Simulation summary

Q: What does r²SCAN give for an O atom (bonded to 4 In; 3.54 Å from the defect) at an O vacancy (charge 0; the missing O was bonded to 1 In, 1 Ga and 1 Zn; nearest metals Ga at 1.5 Å, In at 1.9 Å, Zn at 3.0 Å, Zn at 3.4 Å and Zn at 3.7 Å) in low-density a-InGaZnO4 (ρ = 5.24 g/cm³) (remark: not checked against measurements; a learned potential made the glass; with the core hole its sign may differ)?
A: The O 1s BE shift (initial state only) vs. mean O BE of the defect-free film is -0.20 eV and the initial-state O 1s core-level binding energy shift relative to the same atom in the defect-free structure is -0.02 eV.